| compound | case | method | remark | result |
|---|---|---|---|---|
| dissociation of Al(N(CH<sub>3</sub>)<sub>2</sub>)F<sub>2</sub>* into AlF<sub>2</sub>* and N(CH<sub>3</sub>)<sub>2</sub>* on Al-terminated NiAl(100) | - | RPBE//rev-vdW-DF2 | - | forward activation barrier from the adsorbed reactant 0.78 eV; transition-state level on the energy profile, with the gas-phase reactant as zero -1.24 eV |
| the reaction Al(N(CH3)3)* → Al* + N(CH3)3* on Al-terminated Ni2Al3(10-11) | - | rev-vdW-DF2 | this method missed its lab check | forward activation barrier from the adsorbed reactant 0.68 eV |
| elementary step SiH<sub>3</sub>CH<sub>3</sub>* → SiH<sub>2</sub>CH<sub>3</sub>* + H* on RuSi(110) (CsCl structure, Ru/Si termination) precovered with 7.2 Cl nm⁻² | supercell area of 0.97 nm² | optB88-vdW//rev-vdW-DF2 | the same calculation in rev-vdW-DF2 missed its lab check on clean surfaces' barriers; the layer rearranges into a higher form than its reference, and a lower one may exist; the surface itself rearranges | forward activation barrier from the adsorbed reactant 0.47 eV |
| the reaction dmap* → CH3CHCH2N(CH3)CH3* + O* on Ni/Si-terminated NiSi(010) (axes b < a < c) | dmap: 1-dimethylamino-2-propoxide | rev-vdW-DF2 | this method missed its lab check | forward activation barrier from the adsorbed reactant 1.36 eV |
| decomposition of surface-bound N<sub>2</sub>H<sub>4</sub> to surface-bound NH<sub>2</sub>NH and H on Mo(110) with 1.1 coadsorbed C<sub>6</sub>H<sub>6</sub> per nm² | supercell area of 1.75 nm² | optB88-vdW//rev-vdW-DF2 | the same calculation in rev-vdW-DF2 missed its lab check on clean surfaces' barriers | forward activation barrier from the adsorbed reactant 0.51 eV; reverse activation energy relative to the separately adsorbed products 1.89 eV |
| reaction Rh(Me-amd)(CO)2* → Rh(Me-amd)(CO)* + CO* on Rh(111) precovered with 5.1 C2H5 per nm² | 1.57 nm² cell, Me-amd: N,N'-dimethylacetamidinate | r²SCAN+rVV10//rev-vdW-DF2 | the same calculation in rev-vdW-DF2 missed its lab check on clean surfaces' barriers; a ligand is bound by another atom than usual; the slab's lower magnetic state isn't used | forward activation barrier from the adsorbed reactant 0.15 eV |
| decomposition of chemisorbed or physisorbed AlHCl to surface-bound AlH and Cl on Al/Ru-terminated RuAl(110) | - | rev-vdW-DF2 | this method missed its lab check | forward activation barrier from the adsorbed reactant 0.78 eV |
| the reaction AlH2(Cp)* → AlH(Cp)* + H* on Al-terminated D023-ZrAl3(110) | - | optB88-vdW//rev-vdW-DF2 | the same calculation in rev-vdW-DF2 missed its lab check | forward activation barrier from the adsorbed reactant 0.40 eV; transition-state level on the energy profile, with the gas-phase reactant as zero -2.01 eV |
| reaction TiF4* → TiF3* + F* on Al-terminated γ-TiAl(110) precovered with 8.8 H per nm² | supercell area of 1.37 nm² | r²SCAN+rVV10//rev-vdW-DF2 | the same calculation in rev-vdW-DF2 missed its lab check on clean surfaces' barriers; the slab's lower magnetic state isn't used | forward activation barrier from the adsorbed reactant 1.34 eV; transition-state level on the energy profile, with the gas-phase reactant as zero -1.50 eV; transition-state energy relative to that on the clean surface, both referenced to the gas phase 0.15 eV |
| CH<sub>3</sub>NC(CH<sub>3</sub>)(O)NCH<sub>3</sub>* → CH<sub>3</sub>NC(CH<sub>3</sub>)O* + CH<sub>3</sub>N* on Cu(111) | - | r²SCAN+rVV10//rev-vdW-DF2 | the same calculation in rev-vdW-DF2 missed its lab check | forward activation barrier from the adsorbed reactant 0.31 eV |
| the reaction Ir(EtCp)(CO)2* → Ir(CO)2* + (EtCp)* on Ir(111) precovered with 7.4 O per nm² | 1.61 nm² cell | r²SCAN+rVV10//rev-vdW-DF2 | the same calculation in rev-vdW-DF2 missed its lab check on clean surfaces' barriers | forward activation barrier from the adsorbed reactant 0.43 eV; transition-state level on the energy profile, with the gas-phase reactant as zero -2.19 eV; transition-state energy relative to that on the clean surface, both referenced to the gas phase 1.61 eV |
| reaction C2* → 2 C* on Al/Cu-terminated η2-CuAl(001) (axes b < c < a) | - | optB88-vdW//rev-vdW-DF2 | the same calculation in rev-vdW-DF2 missed its lab check; the surface itself rearranges | forward activation barrier from the adsorbed reactant 2.56 eV |
| the reaction SiF2N(CH3)2* → N(CH3)2* + SiF2* on Si-terminated Mo5Si3(110) | - | RPBE//rev-vdW-DF2 | - | forward activation barrier from the adsorbed reactant 0.52 eV |
| the reaction SiH2I2* → SiHI2* + H* on Si-terminated TaSi2(10-12) precovered with 9.2 Cl per nm² | 1.53 nm² cell | r²SCAN+rVV10//rev-vdW-DF2 | the same calculation in rev-vdW-DF2 missed its lab check on clean surfaces' barriers; the surface itself rearranges; the layer rearranges into a lower form than its reference; it may split as it lands; the layer has a lower arrangement that the search missed; counts from the reactant's rearranged layer; the top may be too high, as its layer is in a higher form than the reactant's; may include a further rebuilding of the surface; the layer is metastable | forward activation barrier from the adsorbed reactant 2.32 eV |
| surface reaction Ti(CH<sub>3</sub>)Cl<sub>3</sub>(ad) → Ti(CH<sub>2</sub>)Cl<sub>3</sub>(ad) + H(ad) on the Si termination of C54-TiSi<sub>2</sub>(111) in the presence of 10.3 preadsorbed Cl atoms per nm² | supercell area of 1.36 nm² | RPBE//rev-vdW-DF2 | the surface itself rearranges; the layer rearranges into a lower form than its reference; it may split as it lands; the layer has a lower arrangement that the search missed; counts from the reactant's rearranged layer; the top may be too high, as its layer is in a higher form than the reactant's; may include a further rebuilding of the surface; the reactant is unbound in this method, so this means little | forward activation barrier from the adsorbed reactant 2.61 eV |
| decomposition of WO<sub>2</sub>Cl<sub>2</sub>* to WO<sub>2</sub>Cl* + Cl* over silicon-terminated tetragonal WSi<sub>2</sub>(112) with preadsorbed hydrogen (7.2 atoms/nm²) | supercell area of 1.24 nm² | RPBE//rev-vdW-DF2 | the layer rearranges into a higher form than its reference, and a lower one may exist; the saddle has no imaginary mode on a rigid slab | forward activation barrier from the adsorbed reactant 0.50 eV |
| reaction Si2Cl6* → 2 SiCl3* on Co/Si-terminated CoSi(100) precovered with 2.6 Me-amd per nm² | 1.56 nm² cell, Me-amd: N,N'-dimethylacetamidinate | RPBE//rev-vdW-DF2 | the barrier may be too high, as the path starts above the reactants' lowest state; the barrier may be too low, as DFT didn't follow the whole path; the reactant is unbound in this method, so this means little | forward activation barrier from the adsorbed reactant 0.62 eV |
| reaction Pt(CH3)(Cp)* → Pt(CH3)* + (Cp)* on Pt(111) | - | rev-vdW-DF2 | this method missed its lab check; an adsorbate's ring lies on the surface, and has nearly left its metal; the saddle has no imaginary mode on a rigid slab | forward activation barrier from the adsorbed reactant 0.41 eV |
| TiF<sub>4</sub>* → TiF<sub>3</sub>* + F* on H-precovered, Al-terminated Al<sub>3</sub>Ti(110) (17.1 H/nm²) | supercell area of 1.4 nm² | r²SCAN+rVV10//rev-vdW-DF2 | the same calculation in rev-vdW-DF2 missed its lab check on clean surfaces' barriers; the layer rearranges into a higher form than its reference, and a lower one may exist; the search may have missed a lower arrangement of the layer | forward activation barrier from the adsorbed reactant 0.09 eV; transition-state level on the energy profile, with the gas-phase reactant as zero -1.09 eV |
| dissociation of adsorbed SiH<sub>4</sub> into SiH<sub>3</sub>* and H* on Si-terminated NiSi<sub>2</sub>(111) bearing 1.7 PF<sub>3</sub> per nm² | supercell area of 1.15 nm² | r²SCAN+rVV10//rev-vdW-DF2 | the same calculation in rev-vdW-DF2 missed its lab check on clean surfaces' barriers | forward activation barrier from the adsorbed reactant 0.68 eV; transition-state level on the energy profile, with the gas-phase reactant as zero 0.45 eV; transition-state energy relative to that on the clean surface, both referenced to the gas phase -0.11 eV |
| the reaction SiH3SiH2* → SiH3* + SiH2* on Si/Ti-terminated Ti5Si3(0001) | - | optB88-vdW//rev-vdW-DF2 | the same calculation in rev-vdW-DF2 missed its lab check; the program warned about an electronic state; an earlier saddle may be higher | forward activation barrier from the adsorbed reactant 0.60 eV |
| decomposition of chemisorbed or physisorbed Hf(NH<sub>3</sub>)I<sub>3</sub> to surface-bound Hf(NH<sub>3</sub>)I<sub>2</sub> and I on Hf/N-terminated HfN(100) | - | RPBE//rev-vdW-DF2 | - | forward activation barrier from the adsorbed reactant 0.18 eV |
| the reaction cyclo[CH2CH2CH2CH2CH2]* → cyclo[CH2CH2CH2CH2CH]* + H* on Sc/Si-terminated ScSi(010) (axes c < a < b) | - | r²SCAN+rVV10//rev-vdW-DF2 | the same calculation in rev-vdW-DF2 missed its lab check | forward activation barrier from the adsorbed reactant 1.13 eV; transition-state level on the energy profile, with the gas-phase reactant as zero 0.52 eV |
| Co(CH<sub>2</sub>CHCH<sub>2</sub>)(CO)<sub>3</sub>(ads) → Co(CH<sub>2</sub>CHCH<sub>2</sub>)(CO)<sub>2</sub>(ads) + CO(ads) on CoSi<sub>2</sub>(111) (Si termination, Co precoverage 6.1 nm⁻²) | supercell area of 1.49 nm² | rev-vdW-DF2 | this method missed its lab check on clean surfaces' barriers; a bond is so stretched that an adsorbate may be little more than its pieces; the barrier may be far too high, as the path may not begin at the reactant's lowest pose | forward activation barrier from the adsorbed reactant 0.52 eV |